r2SCAN+rVV10 gives HfCo5 in Cmmm a calculated band gap of 0.00 eV. rVV10 predicts that C8H6O2 in P2_1/c has a bulk modulus B_0 of 11 GPa. HSE06 predicts that PbIn2SnO6 in R-3 (at 6 GPa) has a calculated direct band gap of 3.026 eV. PET-OMAD-S (machine-learned potential) predicts that MgHfZnCd in I4/mmm has a ΔE_f of -0.10 eV atom⁻¹. r2SCAN predicts that Ga5N3O3 in Pmm2 has a ΔE_f of -1.24 eV atom⁻¹. HSE06 gives BaPtPb3 in I4mm a volume of 29.8 Å³ per atom. MGGAC gives HfTi2PdNi3P4 in Pm an electronic DOS in a window of about ±0.4 eV centered on the Fermi energy of 0.325 states/eV per atom. MACE-MPA-0 (machine-learned potential) predicts that SrHfSb2 in R-3m has a minimum optical phonon frequency ω_min at the Γ point (imaginary modes negative) of 87.21 1/cm. EAM (force field) gives Fe5Al6 in Immm (under biaxial strain of -0.5% in the (010) plane) a volume of 14.7 Å³ per atom. r2SCAN predicts that Mg4SnTe5 in Imm2 has a volume of 35.8 Å³ per atom. PBEsol predicts that Mn14RuCo in P4/mmm has a ΔE_f of 0.02 eV atom⁻¹. HSE06 gives ZnTiBr6 in Fm-3m a calculated band gap of 1.60 eV. SG4 predicts that Al2Te3 in I41md (+2.4% uniaxial strain along [110]) has a volume of 34.3 Å³ per atom. WC predicts that TiNb2Mo in Immm has an electronic DOS in a window of about ±0.2 eV centered on the Fermi energy of 1.230 states/eV per atom and a Fermi velocity averaged over the Fermi surface of 3.732 10⁵ m/s. mBJ gives Ca2UCdO6 in Fm-3m a calculated band gap of 1.95 eV. HSE06 predicts that TiRuAl5 in P4/mmm (-3% (001) biaxial strain, out-of-plane dimension fixed) has an electronic DOS in a window of about ±0.2 eV centered on the Fermi energy of 0.245 states/eV per atom. MACE-MPA-0 (machine-learned potential) gives In3Ga3PAs5 in R3 a bulk modulus B_0 of 55 GPa. HSE06 predicts that CsKMoOF5 in Imm2 (-1% biaxial strain in the (010) plane) has a maximum first-shell Cs–neighbour separation r_max of 3.316 Å and an out-of-plane strain normal to (010) of 0.651 %. r2SCAN gives KLaBr4 in P4/mmm a stiffness matrix element C33 of 35.12 GPa, a stiffness matrix element C44 of 6.52 GPa, a Hill-averaged Poisson ratio of 0.306, a polycrystalline longitudinal sound velocity of 3.185 km/s, a shear sound speed (polycrystalline) of 1.685 km/s and a θ_D from elastic constants of 172.5 K. HSE06 gives Ag3AlGa2S6 in P31c a calculated band gap of 2.11 eV. vdW-DF3-opt1 predicts that Ti2AlN in P6_3/mmc has an electronic DOS in a window of about ±0.2 eV centered on the Fermi energy of 0.467 states/eV per atom. GLLB-SC predicts that YAgSe2 in C2/m (under biaxial strain of +3% in the (100) plane) has a directionally averaged hole effective mass (harmonic mean) of 0.778 m_0. HSE06 predicts that Fe7Si2O12 in C2/c has a volume of 10.2 Å³ per atom. LAK gives TiPtSn in P6_3/mmc (cell parameters taken from TiPtAl) an electronic DOS in a window of about ±0.2 eV centered on the Fermi energy of 0.659 states/eV per atom. SevenNet-0 (machine-learned potential) predicts that PtCo4Ni3 in Pmm2 (remark: without LO-TO splitting) has a highest Γ-point phonon frequency of 267 1/cm. HSE06 predicts that MgScInSiO6 in R3 has a volume of 10.2 Å³ per atom. r2SCAN predicts that MnFe3Pt3Ni in Pmm2 (remark: doubtful: it includes the strain energy of another functional's geometry) has a ΔE_f of -0.30 eV atom⁻¹. SCAN+rVV10 gives Cu2CdSiS4 in Ama2 an electronic DOS in a window of about ±0.4 eV centered on the Fermi energy of 0.209 states/eV per atom. PBEsol predicts that SnSi7C2 in Imm2 has a ΔE_f of 0.20 eV atom⁻¹. AM05 predicts that CsGaCdCl6 in P312 (remark: doubtful: it includes the strain energy of another functional's geometry) has a ΔE_f of -1.37 eV atom⁻¹. PBEsol gives Ba3RhC3N3 in P6_3/m (at 2 GPa) a conduction-band effective mass of 0.71 m_0. r2SCAN predicts that HgZnSn2Sb4 in Ama2 has a calculated band gap of 0.00 eV.